Relaxed structures from a DFT study of these cases:
- C on O's site with added H near the interface of amorphous SiO2 on amorphous InGaZnO4
- C on O's site near the interface of amorphous SiO2 on amorphous InGaZnO4

They can include metastable forms and reference structures, such as a clean host or a free molecule. Learned potentials proposed many of the starting structures, and made any amorphous part.

A periodic cell (CGa20In20O149Si35Zn20, charge +4), relaxed in r2SCAN:
245
Lattice="11 0 0 0 11 0 0 0 26.3236" pbc="T T T"
Zn 0.754 5.821 0.123
Si 9.316 10.052 0.052
Zn 8.699 2.091 0.266
O 7.657 10.027 0.262
O 9.844 0.564 0.374
O 6.684 1.887 0.382
O 1.93 2.37 0.466
O 4.584 3.726 0.539
O 1.831 7.503 0.508
O 4.547 10.455 0.469
O 1.834 10.365 0.577
Ga 6.258 0.153 0.774
In 5.508 5.766 0.945
O 9.917 6.031 0.934
O 6.994 7.292 1.073
O 10.103 9.098 1.093
In 0.699 0.953 1.371
O 9.069 3.522 1.55
Zn 2.915 3.631 1.682
Ga 1.118 8.85 1.702
O 1.292 4.813 1.793
In 8.955 7.494 1.938
Ga 10.663 3.981 2.373
O 6.205 0.048 2.625
Zn 4.635 9.702 2.605
O 4.454 5.705 2.698
O 2.769 8.899 2.757
O 0.24 2.282 2.873
Zn 7.902 3.009 2.942
O 0.172 7.727 2.964
O 0.648 10.51 3.002
O 6.058 3.32 3.101
O 3.216 2.625 3.301
Zn 0.993 6.019 3.387
Zn 3.639 7.272 3.468
O 8.377 8.632 3.595
In 5.033 1.649 3.73
Zn 7.911 10.599 3.775
Ga 5.577 4.89 3.937
O 10.432 4.95 3.926
O 8.426 1.492 3.954
Ga 2.203 10.364 4.023
O 5.107 8.4 4.133
O 3.965 10.886 4.091
O 7.125 5.888 4.167
In 10.607 1.136 4.483
Zn 6.87 7.795 4.528
In 10.361 8.802 4.538
O 2.389 6.407 4.704
Ga 2.587 2.466 5.026
O 9.569 10.502 5.206
O 1.641 0.884 5.251
O 1.695 9.298 5.49
Zn 4.713 9.638 5.532
O 6.7 10.295 5.548
O 4.759 4.93 5.594
Zn 10.745 4.313 5.699
O 4.301 2.136 5.798
O 6.977 3.491 5.764
O 1.759 3.875 5.881
O 10.157 2.506 6.04
O 10.865 7.388 6.039
Ga 1.703 7.562 6.009
In 8.156 1.867 6.142
Ga 3.041 5.171 6.228
In 7.581 5.474 6.178
C 7.268 10.916 6.499
O 7.081 7.502 6.559
Ga 5.35 3.448 6.776
O 9.456 5.205 7.068
O 3.953 10.235 7.13
In 1.835 10.681 7.188
O 2.541 6.602 7.282
Ga 10.171 6.818 7.651
O 7.251 10.411 7.694
O 10.996 0.327 7.8
O 5.906 1.883 7.814
Ga 4.463 0.794 7.903
O 3.816 4.217 7.888
Zn 10.529 2.123 7.989
O 6.502 4.815 7.985
Ga 7.439 8.482 8.026
O 8.537 2.225 8.3
O 9.25 8.27 8.338
O 2.759 1.339 8.428
O 1.372 9.041 8.576
Zn 10.377 9.772 8.555
Ga 2.567 3.156 8.744
O 0.73 3.413 8.863
Ga 7.815 3.828 8.872
Zn 5.098 5.845 8.886
O 0.317 6.328 8.992
O 4.349 7.586 9.111
Ga 6.929 1.134 9.299
In 2.274 7.165 9.342
O 5.1 0.301 9.689
Ga 10.783 4.748 9.73
O 6.926 8.627 9.779
O 8.919 4.861 9.935
O 6.822 2.878 10.128
In 4.939 9.24 10.149
O 3.409 3.012 10.487
Zn 1.212 9.59 10.478
O 10.363 10.201 10.604
O 3.314 5.722 10.687
O 7.757 0.329 10.751
O 6.058 5.542 10.797
Zn 5.233 3.609 10.92
In 3.228 0.99 11.017
In 8.431 9.297 11.124
O 3.082 9.942 11.061
O 1.518 7.891 11.338
O 9.76 2.351 11.373
O 0.504 4.848 11.418
Ga 7.887 5.593 11.384
Zn 2.362 4.266 11.61
Ga 10.596 0.754 11.705
O 8.799 7.133 11.75
Ga 4.679 6.37 11.761
O 1.315 1.371 11.861
In 7.798 2.169 11.948
O 4.889 8.186 12.147
O 5.703 2.27 12.363
Zn 10.424 3.708 12.612
In 0.366 6.689 12.555
O 7.718 4.268 12.666
In 2.786 8.772 12.983
O 3.59 0.984 13.127
O 7.683 9.286 13.093
O 9.935 10.849 13.227
O 4.626 5.268 13.276
O 2.385 3.963 13.546
O 2.356 6.635 13.523
Si 5.104 1.318 13.598
O 5.931 10.919 13.612
O 10.188 5.377 13.673
Zn 8.598 7.622 13.701
O 10.483 8.241 13.651
Ga 5.86 8.953 13.67
O 1.391 10.087 13.805
In 1.836 1.798 13.999
O 8.212 1.867 14.132
O 10.826 2.497 14.072
Si 3.15 5.313 14.088
Si 10.839 9.765 14.086
Zn 7.894 10.941 14.148
In 6.255 3.924 14.198
O 6.649 7.426 14.462
O 4.176 8.989 14.604
O 5.254 2.275 14.858
Si 9.513 2.38 15.019
Si 9.827 5.297 15.256
O 9.132 3.866 15.548
O 8.731 6.498 15.52
O 3.475 5.464 15.636
O 10.288 9.893 15.614
O 6.483 5.08 15.784
Si 7.072 6.542 15.775
O 2.151 1.832 15.963
O 0.181 5.525 16.075
O 9.837 1.397 16.241
Si 4.129 9.506 16.181
O 5.458 10.421 16.302
O 7.926 10.696 16.415
O 2.804 10.337 16.493
Si 9.551 10.864 16.672
Si 2.519 0.821 17.141
O 4.408 3.556 17.119
O 6.725 7.294 17.143
Si 3.646 4.955 17.171
O 4.294 8.289 17.202
Si 6.551 0.047 17.303
O 6.346 1.636 17.482
Si 0.63 5.427 17.631
O 2.137 4.858 17.755
O 3.83 1.224 18.023
Si 4.979 2.363 18.022
Si 5.338 7.339 17.998
O 4.561 5.933 18.082
O 1.315 0.692 18.194
O 0.555 6.937 18.216
O 9.962 10.576 18.183
O 10.581 4.457 18.376
O 6.569 10.344 18.753
Si 10.96 0.57 19.028
O 10.15 1.954 19.126
O 5.812 7.923 19.433
O 5.325 2.975 19.48
Si 10.359 3.46 19.631
O 2.585 8.002 19.569
Si 1.105 7.346 19.674
Si 5.898 9.475 19.949
O 4.349 9.851 20.245
O 3.145 4.138 20.423
O 0.144 8.404 20.427
O 0.275 0.012 20.496
O 9.038 3.91 20.459
O 0.675 3.465 20.571
O 1.204 6.003 20.553
Si 4.7 3.827 20.69
Si 3.331 8.732 20.815
O 5.409 5.279 20.919
Si 1.73 4.572 21.045
Si 0.629 9.677 21.317
O 6.667 9.661 21.346
O 4.058 7.574 21.708
O 2.2 9.503 21.674
O 4.834 2.951 22.044
Si 8.75 3.897 22.041
Si 5.055 6.356 22.078
O 7.442 3.038 22.43
O 8.574 5.409 22.598
O 6.438 6.981 22.609
O 1.861 4.713 22.658
O 10.876 9.75 22.732
O 6.05 0.797 22.842
O 10.102 3.354 22.751
O 8.875 8.047 22.765
Si 6.771 10.357 22.817
Si 6.048 2.396 22.941
O 8.37 10.633 23.01
Si 7.949 6.78 23.114
O 4.361 5.499 23.299
Si 9.429 9.464 23.323
Si 2.921 4.991 23.827
O 6.19 9.481 24.048
Si 10.534 3.358 24.296
O 0.697 2.233 24.51
O 5.732 2.827 24.482
O 2.959 3.598 24.675
O 2.444 6.246 24.803
O 7.866 6.711 24.757
O 9.594 9.415 24.938
O 2.985 0.831 25.002
O 9.093 3.084 25.048
O 10.896 4.803 24.985
O 3.069 9.052 25.049
Si 2.181 2.266 25.18
In 6.556 8.221 25.557
Si 2.998 7.538 25.663
In 8.809 5.094 25.811
Si 3.129 10.459 25.879
Si 5.875 3.192 26.029
O 4.561 7.238 26.09
O 6.851 4.492 26.258

A periodic cell (CGa20In20O149Si35Zn20, charge +6), relaxed in HSE06:
245
Lattice="11 0 0 0 11 0 0 0 26.3236" pbc="T T T"
Si 9.304 10.033 0.063
Zn 0.682 5.611 0.196
O 6.654 1.821 0.255
O 7.65 9.931 0.338
O 9.775 0.531 0.478
Zn 8.655 2.175 0.486
O 1.9 2.263 0.494
O 4.599 3.675 0.483
O 1.821 7.314 0.471
O 4.533 10.338 0.462
Ga 6.258 0.125 0.727
O 1.828 10.274 0.676
O 9.786 5.873 0.768
In 5.508 5.656 0.855
O 10.19 9.042 1.018
O 6.945 7.271 1.257
In 0.644 0.837 1.405
Ga 1.083 8.608 1.608
Zn 2.857 3.581 1.659
In 9.106 7.415 1.813
O 1.186 4.694 1.917
O 9.017 3.273 2.005
Zn 4.396 9.636 2.365
O 6.174 0.078 2.566
Ga 10.683 3.752 2.583
O 4.444 5.663 2.611
O 2.575 8.763 2.768
O 0.101 7.471 2.866
O 0.309 2.05 3.001
O 6.06 3.204 3.033
O 3.198 2.709 3.347
Zn 6.736 7.565 3.308
O 0.386 10.352 3.285
Zn 7.892 2.878 3.483
Zn 3.557 7.169 3.486
O 8.48 8.6 3.509
In 4.939 1.583 3.554
Zn 0.943 5.859 3.691
Zn 7.619 10.411 3.746
Ga 5.504 4.758 3.82
O 5.099 8.382 3.759
O 3.845 10.831 3.842
Ga 2.131 10.228 4.038
O 7.012 5.834 4.082
O 10.521 4.623 4.195
O 8.46 1.103 4.313
In 10.49 8.605 4.496
In 10.581 0.903 4.59
O 2.457 6.358 4.862
Ga 2.639 2.352 5.056
Zn 4.965 9.62 5.243
O 1.648 0.799 5.283
O 7.175 3.409 5.509
O 4.755 4.785 5.5
O 1.637 9.205 5.485
O 6.853 10.085 5.577
O 4.411 1.979 5.669
Zn 10.849 3.839 5.932
In 7.762 5.385 5.941
O 0.095 7.085 5.885
O 9.709 9.848 5.985
O 1.878 3.693 6.094
O 10.133 2.023 6.284
Ga 3.105 5.119 6.271
Ga 1.807 7.6 6.334
In 8.04 1.726 6.353
Ga 8.024 9.023 6.435
Ga 5.417 3.421 6.623
O 8.537 7.262 6.576
O 4.034 10.139 6.786
O 9.469 4.757 7.032
In 2.025 10.657 7.151
Ga 10.118 6.461 7.284
O 2.849 6.552 7.411
Ga 4.732 0.695 7.46
O 6.182 1.881 7.457
O 6.579 4.965 7.756
Zn 10.475 9.678 7.804
O 3.939 3.969 7.865
O 6.656 8.329 8.039
O 3.051 1.257 8.111
O 1.294 8.756 8.126
Zn 10.437 1.85 8.314
O 8.411 9.579 8.325
O 0.41 0.225 8.354
O 8.457 2.171 8.486
Ga 2.463 2.952 8.493
Zn 5.753 6.682 8.723
O 0.646 3.349 8.768
Ga 7.73 3.914 8.837
O 0.174 6.308 8.769
C 7.408 8.941 8.863
O 5.663 10.984 8.964
In 2.247 7.096 9.373
Ga 6.853 1.3 9.497
Ga 10.739 4.738 9.641
O 4.323 7.812 9.64
Zn 4.728 4.071 9.822
O 8.87 4.933 9.854
O 6.457 3.107 10.009
O 7.199 8.936 10.103
Zn 0.98 9.698 10.146
O 3.105 2.968 10.297
In 4.777 9.738 10.368
O 3.421 5.58 10.494
O 6.228 6.083 10.556
O 10.378 10.524 10.773
O 2.739 10.182 10.859
O 7.679 0.696 11.029
O 1.371 7.97 11.104
In 2.89 1.168 11.283
O 0.466 5.009 11.307
Ga 7.947 5.863 11.256
Ga 4.661 6.733 11.367
O 4.957 0.608 11.492
O 9.689 2.585 11.474
Zn 2.293 4.299 11.512
In 8.598 9.815 11.519
O 8.956 7.301 11.758
Ga 10.56 1.018 11.908
In 7.727 2.524 12.105
O 1.175 1.822 12.159
O 4.723 8.489 12.19
In 0.111 6.892 12.387
O 7.602 4.598 12.538
Zn 10.548 3.855 12.676
O 5.781 2.574 13.037
O 4.465 5.709 13.039
In 2.642 8.886 12.956
Si 5.042 1.118 13.055
O 7.571 9.434 13.257
O 9.816 10.966 13.294
O 3.491 1.324 13.4
O 2.362 4.208 13.473
O 2.128 6.87 13.451
O 10.17 5.504 13.682
Zn 8.521 7.757 13.736
O 10.405 8.399 13.687
O 1.307 10.216 13.734
In 5.988 4.475 13.837
Ga 5.724 9.04 13.774
O 5.805 0.018 13.926
Si 3.045 5.623 13.942
Si 10.784 9.906 14.134
O 8.213 1.999 14.19
O 10.776 2.683 14.225
In 1.817 2.206 14.253
Zn 7.734 0.128 14.378
O 6.523 7.438 14.39
O 4.023 9.071 14.658
Si 9.436 2.542 15.132
Si 9.768 5.434 15.256
O 3.493 5.593 15.476
O 8.63 6.613 15.481
O 9.066 4.034 15.623
O 6.416 5.1 15.644
Si 6.973 6.588 15.72
O 10.31 10.075 15.676
O 0.09 5.678 16.107
O 1.994 1.972 16.188
Si 3.999 9.546 16.244
O 9.715 1.541 16.353
O 5.409 10.316 16.438
O 7.884 10.747 16.473
O 2.738 10.463 16.58
Si 9.51 10.988 16.742
O 4.369 3.568 16.868
Si 3.618 4.995 17
O 6.58 7.338 17.065
O 4.093 8.272 17.208
Si 2.427 0.909 17.288
O 6.233 1.654 17.343
Si 6.488 0.059 17.356
O 2.116 4.878 17.577
Si 0.611 5.469 17.623
Si 4.925 2.457 17.911
O 4.523 5.91 17.981
Si 5.211 7.367 17.952
O 3.766 1.353 18.095
O 9.899 10.665 18.247
O 0.588 6.943 18.279
O 1.266 0.74 18.377
O 10.609 4.47 18.399
O 6.54 10.457 18.846
Si 10.874 0.627 19.149
O 10.05 2.008 19.255
O 5.338 3.164 19.296
O 5.731 7.975 19.359
Si 10.341 3.525 19.682
Si 1.114 7.338 19.741
O 2.596 7.984 19.658
Si 5.856 9.492 19.96
O 3.123 4.13 20.348
O 4.322 9.874 20.304
O 0.151 8.403 20.474
O 0.16 0.017 20.6
O 0.662 3.458 20.602
Si 4.689 3.874 20.578
O 9.087 4.096 20.563
O 1.201 5.995 20.62
O 5.346 5.335 20.859
Si 3.319 8.752 20.886
Si 1.739 4.548 21.037
O 6.627 9.579 21.368
Si 0.609 9.681 21.365
O 2.182 9.54 21.717
O 4.054 7.604 21.798
O 4.875 2.928 21.88
Si 8.761 3.887 22.12
Si 5.025 6.344 22.072
O 7.442 3.021 22.396
O 1.909 4.609 22.645
O 6.443 6.921 22.571
O 6.04 0.777 22.782
Si 6.032 2.375 22.843
O 10.064 3.235 22.816
O 8.884 7.991 22.797
O 10.877 9.699 22.796
Si 6.746 10.331 22.803
O 8.563 5.315 22.947
O 8.348 10.586 22.968
Si 7.906 6.786 23.167
O 4.39 5.416 23.276
Si 9.408 9.438 23.32
Si 2.957 4.883 23.807
O 6.182 9.511 24.088
Si 10.557 3.229 24.339
O 5.684 2.821 24.38
O 0.7 2.093 24.532
O 2.947 3.497 24.683
O 2.501 6.138 24.773
O 7.753 6.807 24.817
O 10.955 4.698 24.938
O 9.532 9.434 24.941
O 2.969 0.732 25.047
O 2.997 8.96 25.089
Si 2.172 2.172 25.201
O 9.163 2.996 25.19
In 8.79 5.082 25.494
Si 2.989 7.42 25.633
In 6.477 8.256 25.617
Si 5.872 3.14 25.927
Si 3.079 10.363 25.9
O 4.567 7.203 26.097
O 6.877 4.429 26.166

A periodic cell (CGa20In20O149Si35Zn20, charge +4), relaxed in HSE06:
245
Lattice="11 0 0 0 11 0 0 0 26.3236" pbc="T T T"
Si 9.292 10.069 0.032
Zn 0.713 5.848 0.117
Zn 8.695 2.113 0.235
O 7.636 10.053 0.229
O 9.835 0.577 0.332
O 6.672 1.906 0.371
O 1.891 2.349 0.429
O 4.533 10.491 0.414
O 4.576 3.746 0.527
O 1.829 7.513 0.492
O 1.835 10.361 0.553
Ga 6.236 0.17 0.742
In 5.488 5.787 0.928
O 9.867 6.077 0.89
O 6.97 7.317 1.023
O 10.065 9.134 1.093
In 0.681 0.923 1.343
O 9.082 3.511 1.55
Zn 2.883 3.599 1.639
Ga 1.16 8.859 1.707
O 1.264 4.8 1.762
In 8.914 7.537 1.878
Ga 10.675 3.938 2.375
O 6.191 0.063 2.595
Zn 4.66 9.708 2.63
O 4.508 5.739 2.706
O 2.807 8.901 2.75
O 0.232 2.235 2.853
Zn 7.905 3.009 2.936
O 0.194 7.734 2.939
O 0.686 10.489 2.972
O 6.065 3.323 3.127
O 3.198 2.617 3.269
Zn 0.984 6.01 3.365
Zn 3.665 7.28 3.499
O 8.369 8.615 3.573
In 5.014 1.664 3.697
Zn 7.913 10.606 3.77
O 10.457 4.915 3.915
O 8.429 1.5 3.963
Ga 5.588 4.894 3.952
Ga 2.216 10.364 4.021
O 3.971 10.902 4.093
O 7.13 5.881 4.213
O 5.122 8.417 4.162
In 10.615 1.132 4.487
In 10.345 8.775 4.492
Zn 6.877 7.787 4.551
O 2.385 6.401 4.69
Ga 2.59 2.464 5.003
O 9.592 10.484 5.14
O 1.641 0.884 5.236
O 1.772 9.3 5.503
Zn 4.719 9.677 5.542
O 4.757 4.935 5.604
O 6.725 10.308 5.558
O 4.309 2.162 5.739
Zn 10.744 4.303 5.698
O 6.975 3.496 5.809
O 1.765 3.872 5.86
O 10.155 2.493 6.04
O 10.878 7.431 6.033
Ga 1.715 7.561 5.986
In 8.157 1.881 6.13
Ga 3.037 5.163 6.232
In 7.564 5.478 6.214
C 7.284 10.932 6.502
O 7.086 7.506 6.587
Ga 5.328 3.425 6.768
O 9.46 5.235 7.044
O 3.956 10.241 7.153
In 1.845 10.672 7.188
O 2.538 6.603 7.274
Ga 10.178 6.835 7.634
O 7.27 10.431 7.691
O 0.006 0.309 7.781
O 5.872 1.87 7.831
O 3.803 4.193 7.886
Ga 4.456 0.76 7.986
Zn 10.529 2.102 7.989
O 6.505 4.822 8.008
Ga 7.46 8.506 8.028
O 8.527 2.225 8.295
O 9.264 8.281 8.335
O 2.749 1.327 8.431
O 1.394 9.056 8.624
Zn 10.412 9.771 8.604
Ga 2.564 3.134 8.754
O 0.728 3.409 8.873
Ga 7.808 3.822 8.877
Zn 5.101 5.852 8.893
O 0.321 6.327 8.975
O 4.334 7.585 9.147
Ga 6.947 1.133 9.288
In 2.268 7.165 9.338
O 5.101 0.282 9.735
Ga 10.79 4.758 9.73
O 6.922 8.652 9.77
O 8.924 4.843 9.938
O 6.829 2.866 10.131
In 4.936 9.229 10.177
O 3.4 2.986 10.501
Zn 1.227 9.57 10.531
O 10.369 10.187 10.648
O 7.77 0.328 10.736
O 3.311 5.714 10.69
O 6.046 5.525 10.801
Zn 5.235 3.583 10.925
In 3.237 0.984 11.089
In 8.416 9.297 11.125
O 3.1 9.943 11.118
O 9.766 2.317 11.409
O 0.5 4.853 11.425
Ga 7.876 5.583 11.372
O 1.539 7.864 11.365
Zn 2.36 4.266 11.61
O 8.738 7.138 11.743
Ga 10.608 0.733 11.761
Ga 4.674 6.36 11.76
O 1.327 1.342 11.919
In 7.8 2.153 11.941
O 4.9 8.169 12.165
O 5.713 2.235 12.351
Zn 10.419 3.704 12.614
In 0.407 6.671 12.601
O 7.711 4.255 12.653
In 2.804 8.753 13.01
O 7.678 9.297 13.084
O 3.603 1.016 13.182
O 4.641 5.267 13.281
O 9.959 10.829 13.276
O 2.38 6.627 13.549
Si 5.131 1.326 13.617
O 2.404 3.968 13.552
O 5.936 10.92 13.646
O 10.189 5.372 13.682
Zn 8.59 7.616 13.691
O 10.473 8.214 13.655
Ga 5.873 8.952 13.683
O 1.397 10.013 13.84
In 1.855 1.843 14.037
O 8.242 1.859 14.117
O 10.848 2.508 14.084
Si 3.178 5.306 14.1
Si 10.846 9.724 14.117
In 6.291 3.947 14.201
Zn 7.904 10.935 14.17
O 6.687 7.459 14.509
O 4.196 8.987 14.618
O 5.309 2.304 14.852
Si 9.53 2.366 15.017
Si 9.836 5.282 15.266
O 8.751 6.482 15.541
O 9.145 3.849 15.551
O 3.497 5.447 15.645
O 10.28 9.848 15.64
O 6.497 5.097 15.78
Si 7.103 6.548 15.803
O 2.15 1.8 15.993
O 0.193 5.511 16.076
O 9.855 1.368 16.223
Si 4.15 9.498 16.195
O 5.465 10.425 16.319
O 7.929 10.702 16.43
O 2.823 10.316 16.519
Si 9.556 10.847 16.679
O 4.404 3.549 17.143
Si 2.527 0.794 17.167
Si 3.657 4.954 17.183
O 6.76 7.273 17.183
O 4.332 8.275 17.2
Si 6.556 0.049 17.319
O 6.344 1.635 17.504
Si 0.637 5.431 17.633
O 2.146 4.875 17.756
O 3.833 1.214 18.041
Si 4.976 2.355 18.043
Si 5.362 7.33 18.014
O 4.575 5.931 18.087
O 1.331 0.649 18.223
O 0.549 6.941 18.21
O 9.963 10.573 18.19
O 10.589 4.46 18.373
O 6.574 10.341 18.761
Si 10.963 0.56 19.036
O 10.175 1.954 19.103
O 5.817 7.927 19.446
O 5.316 2.964 19.499
Si 10.354 3.458 19.618
O 2.57 8.025 19.555
Si 1.101 7.352 19.666
Si 5.897 9.48 19.954
O 4.348 9.85 20.245
O 9.015 3.886 20.422
O 3.123 4.105 20.431
O 0.139 8.398 20.429
O 0.246 0.007 20.51
O 1.221 6.006 20.531
O 0.651 3.478 20.577
Si 4.678 3.815 20.7
Si 3.318 8.741 20.804
O 5.372 5.273 20.914
Si 1.717 4.573 21.041
Si 0.619 9.672 21.319
O 6.666 9.69 21.342
O 4.029 7.572 21.69
O 2.191 9.514 21.663
Si 8.725 3.915 22.002
O 4.821 2.947 22.054
Si 5.024 6.358 22.063
O 7.424 3.062 22.413
O 8.544 5.439 22.509
O 1.841 4.73 22.649
O 6.405 6.992 22.578
O 10.072 3.392 22.728
O 8.846 8.06 22.746
O 10.872 9.729 22.736
Si 6.777 10.375 22.812
O 6.064 0.816 22.86
Si 6.046 2.413 22.945
O 8.375 10.642 23.003
Si 7.92 6.79 23.067
O 4.335 5.506 23.286
Si 9.418 9.462 23.316
Si 2.899 5 23.819
O 6.194 9.489 24.027
Si 10.51 3.396 24.269
O 0.665 2.265 24.472
O 5.739 2.859 24.48
O 2.932 3.604 24.662
O 7.83 6.698 24.706
O 2.429 6.255 24.79
O 9.572 9.404 24.93
O 2.937 0.83 24.957
O 9.074 3.124 25.026
O 10.867 4.835 24.958
O 3.059 9.056 25.025
Si 2.144 2.268 25.145
In 6.538 8.219 25.514
Si 2.986 7.547 25.642
In 8.786 5.12 25.779
Si 3.116 10.469 25.844
Si 5.871 3.214 26.029
O 4.547 7.241 26.062
O 6.843 4.511 26.275

A periodic cell (CGa20In20O149Si35Zn20, charge +4), relaxed in HSE06:
245
Lattice="11 0 0 0 11 0 0 0 26.3236" pbc="T T T"
Si 9.276 10.064 0.046
Zn 0.65 5.783 0.2
O 7.616 10.048 0.236
O 6.655 1.901 0.322
Zn 8.685 2.143 0.31
O 9.81 0.567 0.39
O 4.494 10.453 0.448
O 1.85 2.331 0.49
O 4.571 3.742 0.543
O 1.779 7.451 0.496
O 1.793 10.338 0.645
Ga 6.205 0.179 0.681
In 5.48 5.791 0.929
O 9.784 6.037 0.896
O 6.934 7.35 1.04
O 10.044 9.109 1.103
In 0.636 0.891 1.428
O 9.122 3.379 1.733
Zn 2.873 3.592 1.674
Ga 1.113 8.766 1.714
O 1.237 4.771 1.845
In 8.875 7.517 1.896
O 6.157 0.097 2.535
Ga 10.717 3.841 2.512
Zn 4.593 9.689 2.546
O 4.54 5.717 2.723
O 2.744 8.843 2.753
O 0.123 7.643 2.928
O 0.315 2.149 2.997
Zn 7.987 2.845 3.143
O 6.153 3.271 3.129
O 0.582 10.4 3.139
O 3.22 2.658 3.324
Zn 0.973 5.971 3.503
Zn 3.67 7.248 3.544
O 8.391 8.69 3.608
Zn 7.719 10.558 3.615
In 5.009 1.666 3.678
Ga 5.672 4.87 3.918
O 8.573 1.234 4.047
O 10.493 4.819 4.046
Ga 2.219 10.293 4.049
O 3.955 10.9 3.999
O 5.138 8.44 4.088
O 7.189 5.907 4.178
In 10.351 8.742 4.478
In 10.675 1.003 4.627
Zn 6.86 7.795 4.601
O 2.412 6.394 4.759
Ga 2.648 2.403 5.063
O 1.719 0.815 5.318
Zn 4.651 9.659 5.498
O 6.789 10.239 5.49
O 4.832 4.884 5.565
O 2.184 9.246 5.575
O 7.106 3.457 5.724
O 10.054 10.292 5.718
O 4.402 2.113 5.752
Zn 10.832 4.188 5.824
O 1.843 3.808 5.926
O 10.98 7.438 6.029
O 10.214 2.369 6.155
Ga 3.112 5.129 6.205
In 7.681 5.446 6.165
Ga 1.812 7.583 6.156
In 8.187 1.824 6.261
C 7.346 10.844 6.451
O 7.092 7.437 6.579
Ga 5.44 3.431 6.748
O 9.544 5.218 7.043
O 4.143 10.242 7.197
O 2.632 6.489 7.326
In 2.018 10.647 7.259
Ga 10.263 6.823 7.632
Zn 10.265 9.834 7.639
O 7.357 10.329 7.622
O 6.043 1.884 7.791
Ga 4.592 0.816 7.942
O 3.929 4.174 7.884
O 6.588 4.786 7.941
Ga 7.475 8.428 8.033
Zn 10.606 2.018 8.138
O 0.291 0.274 8.226
O 9.311 8.293 8.218
O 1.462 8.858 8.336
O 2.884 1.374 8.357
O 8.611 2.211 8.367
Ga 2.637 3.159 8.738
O 0.797 3.417 8.877
Ga 7.857 3.819 8.899
Zn 5.149 5.817 8.851
O 0.366 6.301 8.977
O 4.407 7.561 9.144
Ga 6.955 1.165 9.392
In 2.333 7.122 9.359
O 5.197 0.316 9.696
Ga 10.824 4.743 9.739
O 6.971 8.659 9.765
O 8.956 4.861 9.938
O 6.84 2.914 10.147
In 4.95 9.267 10.106
Zn 1.009 9.525 10.139
O 3.411 2.983 10.5
O 3.341 5.7 10.677
O 7.791 0.383 10.812
O 6.08 5.565 10.775
O 10.369 10.211 10.785
O 3.019 9.969 10.897
Zn 5.235 3.614 10.95
In 3.138 0.986 11.075
In 8.481 9.348 11.089
O 1.472 7.929 11.251
O 9.789 2.354 11.445
O 0.52 4.88 11.425
Ga 7.909 5.609 11.382
Zn 2.368 4.274 11.61
Ga 4.697 6.41 11.719
O 8.84 7.134 11.738
Ga 10.611 0.742 11.814
O 1.303 1.451 11.97
In 7.828 2.227 11.993
O 4.857 8.236 12.102
O 5.724 2.283 12.361
In 0.317 6.75 12.512
Zn 10.503 3.716 12.649
O 7.675 4.311 12.673
In 2.737 8.82 12.869
O 7.655 9.308 13.021
O 3.602 1 13.143
O 4.621 5.333 13.254
O 9.933 10.9 13.378
O 2.405 4.008 13.546
O 2.339 6.681 13.462
Si 5.12 1.347 13.595
Ga 5.84 9.001 13.637
O 5.954 10.96 13.639
O 10.203 5.399 13.673
Zn 8.575 7.672 13.675
O 10.462 8.263 13.679
O 1.385 10.065 13.812
In 1.87 1.881 14.048
O 8.217 1.91 14.146
O 10.847 2.54 14.143
Si 3.143 5.384 14.058
Zn 7.927 10.958 14.114
In 6.229 3.979 14.2
Si 10.846 9.767 14.153
O 6.642 7.503 14.471
O 4.144 9.049 14.543
O 5.235 2.332 14.835
Si 9.511 2.406 15.048
Si 9.814 5.327 15.246
O 8.711 6.524 15.492
O 9.129 3.898 15.565
O 3.455 5.511 15.61
O 10.319 9.879 15.693
O 6.456 5.144 15.763
Si 7.064 6.595 15.764
O 2.13 1.849 16.003
O 0.147 5.574 16.088
Si 4.112 9.529 16.129
O 9.807 1.403 16.259
O 5.439 10.438 16.291
O 7.913 10.701 16.435
O 2.799 10.358 16.491
Si 9.535 10.87 16.697
O 4.375 3.59 17.11
Si 3.626 4.998 17.143
O 6.726 7.324 17.147
O 4.284 8.298 17.133
Si 2.504 0.824 17.16
Si 6.527 0.069 17.29
O 6.314 1.66 17.456
Si 0.607 5.459 17.632
O 2.121 4.912 17.734
O 3.81 1.25 18.032
Si 4.953 2.39 18
Si 5.32 7.375 17.964
O 4.546 5.97 18.054
O 1.304 0.674 18.215
O 0.513 6.953 18.248
O 9.93 10.599 18.216
O 10.579 4.471 18.382
O 6.518 10.394 18.753
Si 10.946 0.579 19.042
O 10.151 1.97 19.136
O 5.763 7.973 19.405
O 5.305 2.997 19.459
Si 10.34 3.477 19.628
O 2.542 8.042 19.574
Si 1.076 7.362 19.695
Si 5.855 9.515 19.938
O 4.311 9.875 20.272
O 9.012 3.924 20.449
O 3.106 4.119 20.413
O 0.255 0.021 20.512
O 0.115 8.406 20.462
O 0.632 3.492 20.594
O 1.212 6.024 20.575
Si 4.663 3.828 20.666
Si 3.294 8.751 20.823
O 5.352 5.287 20.9
Si 1.708 4.578 21.046
Si 0.603 9.689 21.332
O 6.633 9.707 21.333
O 4.006 7.577 21.704
O 2.169 9.513 21.698
O 4.81 2.955 22.019
Si 8.716 3.921 22.025
Si 5 6.357 22.057
O 7.409 3.072 22.423
O 8.537 5.436 22.579
O 6.388 6.997 22.557
O 1.845 4.688 22.659
O 10.842 9.769 22.744
O 10.047 3.376 22.766
O 8.832 8.073 22.751
Si 6.736 10.386 22.806
O 6.033 0.832 22.87
Si 6.019 2.43 22.932
O 8.332 10.647 23.019
Si 7.895 6.811 23.061
O 4.33 5.49 23.286
Si 9.394 9.482 23.321
Si 2.895 4.974 23.826
O 6.143 9.508 24.03
Si 10.493 3.389 24.302
O 0.637 2.254 24.522
O 5.699 2.897 24.464
O 2.904 3.589 24.703
O 7.781 6.741 24.704
O 2.422 6.236 24.78
O 9.561 9.424 24.938
O 2.89 0.812 25.026
O 10.857 4.839 24.97
O 9.065 3.13 25.085
O 2.983 9.043 25.074
Si 2.11 2.261 25.202
In 6.491 8.237 25.517
In 8.756 5.16 25.705
Si 2.943 7.514 25.651
Si 3.054 10.446 25.897
Si 5.857 3.225 26.016
O 4.511 7.243 26.08
O 6.84 4.515 26.277
